At the optB88-vdW//r²SCAN+rVV10 level, the reaction O-H* + BCl3 → O-BCl2* + HCl on amorphous HfO2 with 6.7 OH/nm² (cell footprint 1.19 nm²) (remark: r2SCAN+rVV10 missed its lab check on barriers; one patch of a glass that a learned potential made; the products lie above the transition state; the saddle covers only an earlier part of the step) shows a transition-state energy (relative to the separated reactants) of -1.77 eV.

According to r²SCAN on HSE06 geometries, the F_O-B_Si associate in alpha-quartz O2Si (charge -1, spin 1/2, about C1 symmetry, nucleus: O with 2 Si at 1.59 to 1.65 Å, 1.65 Å from the atom with the most spin) (remark: this charge is never the stable one) has a quadrupole coupling eQVzz/h of ¹⁷O of -4.92 MHz and a net spin on the atom (in its Voronoi cell) of 0.090 electrons.

At the transition-state theory on rev-vdW-DF2//r²SCAN+rVV10 (no better than guessing on published processes) level, the initial uptake of MoCl5 after the inhibitor pyridine (100 Pa; a layer with a one-molecule gap in each cell wherever it stays) on bare Mo(110) versus AlN(0001), with NH2 on three in four of the top Al atoms and NH3 on the rest (precursor at 10 Pa) (remark: this method missed its lab check on sticking probabilities; first steps on ideal surfaces, not a film's selectivity; this approach missed its lab check on selectivity; uptake on AlN may be too low; uptake on Mo(110) may be too high) shows a log10 of the uptake rate on Mo(110) over that on AlN (250 °C) of 4.6 and a log10 of the uptake rate on Mo(110) over that on AlN (400 °C) of 4.5.

According to rev-vdW-DF2, the loss of one H atom from adsorbed CH3CH2CH2CH to the Rh(111) surface, leaving CH3CH2CH2C* and H* (remark: not checked against measurements) has a reaction energy (each species adsorbed separately) of -0.78 eV.

At the r²SCAN+rVV10 level, wurtzite AlN with 4.17% B on the cation sublattice ((0001) film, -3% epitaxial strain, one Al46B2N48 SQS supercell) shows a volume per cation site of 19.42 Å³, a c/a ratio of 1.678, a mean internal parameter u of 0.3736 and a mean in-plane stress (positive if tensile) of -16.9 GPa.

At the DFT-LDA level, wurtzite AlN with Y on 41.7% of the cation sites (stress-free, one quasi-random Al28Y20N48 cell) shows a longitudinal sound speed along c at open circuit of 7.34 km/s.

At the r2SCAN meta-GGA level, B3ClLa2 (No. 187) (geometry optimized at the r²SCAN level) shows a ballistic conductance per area (across the (0001) plane) of 0.196 ×10¹⁵ S/m², a ballistic conductance per area (across the (10-10) plane) of 0.165 ×10¹⁵ S/m², a ballistic conductance per area (across the (11-20) plane) of 0.165 ×10¹⁵ S/m² and a ballistic conductance per area (across the (10-11) plane) of 0.187 ×10¹⁵ S/m².

At the r²SCAN+rVV10 level, O-deficient, Al-doped monoclinic HfO2 (P21/c), 12.5% of cation sites holding Al and 3.12% of O sites empty for charge neutrality (lattice-matched to the polar phase's (111) plane under +2% biaxial strain, own minimum-energy orientation, cation disorder from a single Hf28Al4O62 SQS) (remark: not checked against measurements; the monoclinic phase is strongly distorted) shows a mean static permittivity (at fixed strain) of 22.7, a static permittivity normal to the film (at fixed strain, with its long axis at about 55° to the film's normal, its twofold axis at about 55° to the film's normal and the normal within its acute angle) of 18.2, a mean optical permittivity of 4.32, a lowest principal static permittivity (at fixed strain) of 16.0, a middle principal static permittivity (at fixed strain) of 21.6 and a highest principal static permittivity (at fixed strain) of 30.6.

According to DFT (PBEsol), Al0.83Sc0.17N, layered hexagonal, buckling suppressed by constraint, Y dopant on 2.08% of cation sites (zero pressure, one Al39Sc8YN48 SQS) (remark: not checked against measurements) has an energy relative to the wurtzite phase of 107.9 meV per formula unit.

According to transition-state theory on optB88-vdW//r²SCAN+rVV10 (no better than guessing on published processes), the initial uptake of MoCl5 after the inhibitor pyridine (100 Pa; a layer with a one-molecule gap in each cell wherever it stays) on clean Mo(110) compared with amorphous HfO2 with an OH density of 6.7 nm⁻² (under 10 Pa of precursor) (remark: r2SCAN+rVV10 missed its lab check on sticking probabilities; first steps on ideal surfaces, not a film's selectivity; one patch of a glass that a learned potential made; this approach missed its lab check on selectivity; uptake on HfO2 may be too high; uptake on Mo(110) may be too high) has a log10 of the uptake rate on Mo(110) over that on HfO2 (250 °C) of 0.0 and a log10 of the uptake rate on Mo(110) over that on HfO2 (400 °C) of -0.1.

According to ωB97M-V/SMD//B3LYP-D4, the second intermediate in the aqueous cleavage of the Si-N bond of SiF3-NHSiH3 (a cluster model of silicon nitride) by water (helped by acetic acid) (3 further explicit waters, etchant at 1 mol/L, associative path; at this point: adduct) has a Si-N Wiberg bond order (bond to the leaving group) of 0.77, an intrinsic atomic orbital charge on the central Si of 1.95 e, an intrinsic atomic orbital charge on the leaving N of -1.20 e and a Si-O Wiberg bond order (new bond) of 0.67.

At the transition-state theory on optB88-vdW//r²SCAN+rVV10 level, the reaction [C5H4N]* + HfCl4 → Cl* + [C5H4N]HfCl3* at a full inhibitor layer of pyridine (bound by pyridine → C5H4N* + ½ H2; 4.7 per nm²), less one molecule per cell, on Cu(111) (clean surface) (1.48 nm² surface unit cell, gas-phase pressure of 10 Pa) (remark: not checked against measurements; from a constrained structure, not a true saddle; with estimated vibrations) shows a log10 of the rate constant of the reaction from the adsorbed state in s⁻¹ (250 °C) of -1.9.

According to ωB97M-V//ωB97X-D3(BJ), the gas-phase fragmentation [RuF2(NH2)]⁺ → [RuF2]⁺ + NH2 (remark: not checked against measurements) has a dissociation energy at 0 K of 3.48 eV.

According to DFT-LDA, perovskite-structured LaAlO3 ((001) film at +1% biaxial strain, space group Imma, pseudocubic axes a ≤ b) (remark: not checked against measurements) has a lattice constant a of 3.786 Å, a lattice constant b of 3.786 Å, a lattice constant c of 3.715 Å, a volume per formula unit of 53.25 Å³ and a mean bond angle at the anions that join octahedra of 168.7 degrees.

According to RPBE + transition-state theory with a kT/h prefactor, a Si dangling bond bonded to two O atoms and one Si atom near the interface between SiO2 and Si(001) in model 2 (0.9 Å into the amorphous SiO2 from interface 1, total charge 0, reaction: Si-H + HCl → Si-Cl + H2) (remark: one path at one site in one model; not checked against measurements) has a log10 of the zero-point-corrected forward rate per second (at 125 °C) of -4.4, a log10 of the zero-point-corrected forward rate per second (at 400 °C) of 2.9, a log10 of the zero-point-corrected reverse rate per second (at 125 °C) of -2.3 and a log10 of the zero-point-corrected reverse rate per second (at 400 °C) of 4.2.

According to HSE06 (partly with r²SCAN force constants) + T-matrix and Boltzmann transport, As on N's site in β-Si3N4 (P63/m) (6h N site, charge +2, As relaxed off the site, like an interstitial beside a vacancy, no free-carrier scattering, 1e20 defects/cm³) (remark: the same calculation in r2SCAN missed its lab check on dopants that give free carriers; this method makes the pure crystal's conductivity far too high) has a mean phonon-defect scattering rate from the mass change alone (2 THz) of 0.80 ns⁻¹, a mean phonon-defect scattering rate from the mass change alone (3 THz) of 11 ns⁻¹, a mean phonon-defect scattering rate from the mass change alone (4 THz) of 77 ns⁻¹, a mean phonon-defect scattering rate from the mass change alone (6 THz) of 110 ns⁻¹, a mean phonon-defect scattering rate from the mass change alone (8 THz) of 73 ns⁻¹ and a mean phonon-defect scattering rate from the mass change alone (12 THz) of 58 ns⁻¹.

According to r²SCAN+rVV10, MoO2Cl2 adsorbed on a full inhibitor layer of benzaldehyde (bound by benzaldehyde → C7H5O* + ½ H2; 2.0 per nm²) on bare Mo(110) (1.54 nm² cell) (remark: not checked against measurements) has a molecular adsorption energy (negative if bound) of -2.73 eV.

According to HISS + transition-state theory with r²SCAN prefactors, O-vacancy defect in low-density a-InGaZnO4 (4.75 g cm⁻³) (mean value over the sites) (remark: a learned potential made the glass; not checked against measurements; in r2SCAN it would probably ionise first at most sites; a larger cell would probably lower r2SCAN's barrier at most sites) has a log10 of the lowest-barrier hop's rate per second (charge 0, the vacancy moves, at 100 °C) of -11.0, a log10 of the lowest-barrier hop's rate per second (charge 0, the vacancy moves, at 250 °C) of -4.0 and a log10 of the lowest-barrier hop's rate per second (charge 0, the vacancy moves, at 400 °C) of 0.0.

According to transition-state theory on optB88-vdW//r²SCAN+rVV10, the reaction O-H* + HfCl4 → O-HfCl3* + HCl at a full inhibitor layer of butylphosphonic acid (bound by BuPO3H2 + OH* → PC4H10O3* + H2O; 5.4 per nm²), less one molecule per cell, on amorphous Al2O3 with 7.2 OH/nm² (1.11 nm² surface unit cell, gas-phase pressure of 10 Pa) (remark: not checked against measurements; from a constrained structure, not a true saddle; one patch of a glass that a learned potential made; the products lie above the transition state; the reference layer relaxed to a lower form; the slab has a lower form; the top may be a constrained point on the way into the layer; with estimated vibrations) has a log10 of the rate constant of the reaction from the adsorbed state in s⁻¹ (250 °C) of 7.0.

At the ωB97M-V//ωB97X-D3(BJ) level, the gas-phase dissociative ionization e⁻ + tBuSH → StBu⁺ (rearranged) + H + 2 e⁻ (parent molecule: tert-butanethiol) (remark: not checked against measurements) shows a thermochemical threshold energy at 0 K of 10.04 eV.

According to PBE0-D3(BJ) on r²SCAN+rVV10 geometries, the reaction Si-H + HF → Si-F + H2 of one molecule with one Si-H bond in a-SiCN:H with 39 at.% H (modeled as Si36N22C28H54) (attack at Si with 1 H, 1 N and 2 C nearest neighbors, breaking a typical 1.5 Å bond to H, itself attached to 1 Si) (remark: barely checked against measurements; the glass is a bond-switching model; probably about 0.2 eV too low, to judge by coupled cluster on molecules) has a transition-state energy (relative to the free gas and the empty glass) of 1.22 eV and an activation barrier (from the molecule's lowest state beside the bond) of 1.52 eV.

According to HISS, F on O's site in amorphous In-Ga-Zn oxide (In:Ga:Zn = 2:1:3) (at an O site originally bonded to Ga at 1.87 Å, Zn at 1.97 Å, Zn at 2.02 Å, Zn at 2.20 Å, Fermi level at the conduction band minimum, against ½F2 and ½O2) (remark: a learned potential made the glass; not checked against measurements; one site in one model) has a formation energy (charge +1) of -0.99 eV.

According to r²SCAN+rVV10, a surface Ru atom (bonded to 9 Ru, and to F of the adsorbate; 1.2 Å below the adsorbate-free surface's top heavy atom; one of 2 alike) beside reacted F2 (split into 2 × F (on Ru)) on (0001) face of ruthenium with 25% of its hcp hollows filled by oxygen in a 2×2 superstructure (adsorbed at an areal density of 0.99/nm²) (remark: other products may be lower) has a shortest bond length Ru-Ru of 2.57 Å, a longest bond length Ru-Ru of 2.72 Å and a bond length Ru-F (to the adsorbate) of 1.92 Å.

According to BEEF-vdW on rescaled rev-vdW-DF2 geometries, the (100) face of palladium with one titanium atom incorporated substitutionally in its first atomic layer (remark: the same calculation in rev-vdW-DF2 missed its lab check on pure metals) has a substitution energy (Ti taken from solid Ti, Pd returned to solid Pd) of -2.41 eV and a segregation energy (from the like site 3.9 Å deep, negative if this site is favored) of 0.75 eV.